First-principles data

* LiHgBiF6 (P3, no. 143), -0.5% uniaxial strain along [0001]: r²SCAN average volume per atom 12 Å³ per atom
* BiFeB2O6 (R-3): r2SCAN+rVV10 (remark: not the ground state) average volume per atom 11 Å³ per atom
* MgZrCo (Cmcm): r²SCAN average volume per atom 18 Å³ per atom
* La4Ga4O4Se3S5 (Pm, no. 6): HSE average volume per atom 19 Å³ per atom
* Sn2S3Se (Ima2, no. 46), -3% biaxial strain in the (001) plane: r²SCAN average volume per atom 24 Å³ per atom
* ScTiMn4 (F-43m, no. 216): r²SCAN (remark: doubtful) average volume per atom 14 Å³ per atom
* TiRuRhAl (P4mm, no. 99): TPSS average volume per atom 14 Å³ per atom
* TiCu3 (Pm-3m, no. 221): r²SCAN average volume per atom 13 Å³ per atom
* Rh2Co3Ni (C2/m, no. 12), +1% uniaxial strain along [001]: r²SCAN average volume per atom 12 Å³ per atom
* ZnZrO3 (R-3, no. 148): PET-OMat-S (machine-learned potential) average volume per atom 12 Å³ per atom
* GaSb-I: PET-OMAD-S (machine-learned potential) average volume per atom 29 Å³ per atom
* MgSiAs2 (Pna2_1, no. 33): PET-MAD-S 1.6 (machine-learned potential) average volume per atom 24 Å³ per atom
* BaSrMgWO6 (F-43m, no. 216), at 5 GPa: HSE average volume per atom 12 Å³ per atom
* CaLa2GeN (P4/mmm, no. 123): HISS average volume per atom 24 Å³ per atom
* Y3Fe2In (P4/mmm, no. 123): HSE (remark: doubtful: it relaxed to a cell whose proportions differ from the given one's by over 8%) average volume per atom 24 Å³ per atom
* InSeF (P63mc): r²SCAN average volume per atom 19 Å³ per atom